We ran hybrid DFT (HSE06) on Hf2MoN3 (P-6m2, hexagonal) and found that its average DOS within approximately ±0.4 eV of the Fermi level is 0.410 states/eV per atom.
When CaZn2GaSi (I-4m2, tetragonal) is calculated with hybrid DFT (HSE06), the average DOS within approximately ±0.4 eV of the Fermi level is 0.195 states/eV per atom.
When manganese incorporated on the cobalt sublattice (next to 6 Co, 2 Ir and 4 W) in WIrCo2 (Ama2, orthorhombic) (1 out of 16) is calculated with DFT (r2SCAN), the average DOS within approximately ±0.4 eV of the Fermi level is 0.569 states/eV per atom, the spin polarisation near the Fermi level is 0.42 % and the largest local magnetic moment (spin contribution) is 3.203 μ_B.
When a neutral Sn-on-Pt antisite (8-fold site) in Pt2Ni3Sn4 (P3m1) (36-atom cell) is calculated with r²SCAN+rVV10, the average DOS within approximately ±0.4 eV of the Fermi level is 0.429 states/eV per atom.
We ran r²SCAN+D3(BJ)-ATM on the neutral magnesium vacancy (next to 1 Ga, 3 Mg and 12 Zn) in Mg3Zn8Ga (Cm, monoclinic) (36-atom supercell) and found that its average DOS within approximately ±0.4 eV of the Fermi level is 0.279 states/eV per atom.
When LaZn2Al2 (I4/mmm, tetragonal) is calculated with DFT (LDA), the average DOS within approximately ±0.4 eV of the Fermi level is 0.331 states/eV per atom.
When YAl2In3Te6 (C2/m, monoclinic) is calculated with mBEEF, the average DOS within approximately ±0.4 eV of the Fermi level is 0.177 states/eV per atom.
We ran PBEsol+D3(BJ)-ATM on BaCeI4 (C2/c, monoclinic) and found that its average DOS within approximately ±0.4 eV of the Fermi level is 1.248 states/eV per atom, its spin polarisation near the Fermi level is 83.70 % and its largest local magnetic moment (spin contribution) is 1.215 μ_B.
When Sc3S4 (P-1, triclinic) is calculated with hybrid DFT (HSE06), the average DOS within approximately ±0.4 eV of the Fermi level is 0.242 states/eV per atom.
We ran SOGGA on Ge substituting for Ga in Mo2Ga2C (P63/mmc) (1 in 16) and found that its average DOS within approximately ±0.4 eV of the Fermi level is 0.427 states/eV per atom.
We ran DFT (r2SCAN) on Mo substituting for Ti in NiTi (Pnma) (1 in 16) and found that its average DOS within approximately ±0.4 eV of the Fermi level is 0.887 states/eV per atom.
When antimony incorporated on the germanium sublattice (site 12 of 13) in SnGe13 (P1, triclinic) (1 out of 26) is calculated with hybrid DFT (HSE06), the average DOS within approximately ±0.4 eV of the Fermi level is 0.181 states/eV per atom.
We ran TM on the neutral gold vacancy (site 5 of 5) in PdAu12Ag3 (P4/mmm, tetragonal) (32-atom supercell) and found that its average DOS within approximately ±0.4 eV of the Fermi level is 0.312 states/eV per atom.
We ran DFT-PBEsol on SrAgO2 (P4/mmm) and found that its average DOS within approximately ±0.4 eV of the Fermi level is 0.150 states/eV per atom.
When Pb substituting for Al (8-fold site) in RuRh2Al3 (P4/mmm) (1 in 12) is calculated with r²SCAN+rVV10+SOC, the average DOS within approximately ±0.4 eV of the Fermi level is 0.257 states/eV per atom.
When tin incorporated on the germanium sublattice (4-fold site) in La2Au4GaGe3 (C222, orthorhombic) (1 out of 9) is calculated with r²SCAN+SOC, the average DOS within approximately ±0.4 eV of the Fermi level is 0.341 states/eV per atom.
When Na3AuIn2 (Fd-3m, cubic) is calculated with DFT (r2SCAN), the average DOS within approximately ±0.4 eV of the Fermi level is 0.333 states/eV per atom.
We ran SCAN on V4AlB5 (Amm2, orthorhombic) and found that its average DOS within approximately ±0.4 eV of the Fermi level is 0.427 states/eV per atom.
When B substituting for C (site 4 of 4) in Ta7NbC8 (P2/m) (1 in 16) is calculated with DFT (r2SCAN), the average DOS within approximately ±0.4 eV of the Fermi level is 0.303 states/eV per atom.
When a neutral tungsten antisite on the sulfur site in TaW3S2Se6 (Pmm2, orthorhombic) (24-atom supercell) is calculated with hybrid DFT (HSE06), the average DOS within approximately ±0.4 eV of the Fermi level is 0.033 states/eV per atom.
We ran DFT-PBEsol on Ba2SnSiGe2 (Pc, monoclinic) and found that its average DOS within approximately ±0.4 eV of the Fermi level is 0.214 states/eV per atom and its mixing enthalpy with respect to P2/c BaSiGe and P2/c BaSnGe is 12.32 meV/atom.
When PdAu7 (Fm-3m, cubic) is calculated with DFT-PBEsol, the average DOS within approximately ±0.4 eV of the Fermi level is 0.304 states/eV per atom.
When Ga substituting for Pt (site 1 of 3) in Pt3Ni2CuAl9 (P3m1) (1 in 9) is calculated with hybrid DFT (HSE06), the average DOS within approximately ±0.4 eV of the Fermi level is 0.162 states/eV per atom.
We ran SOGGA on As substituting for P in Nb4InC2P (P-6m2) (1 in 4) and found that its average DOS within approximately ±0.4 eV of the Fermi level is 0.391 states/eV per atom.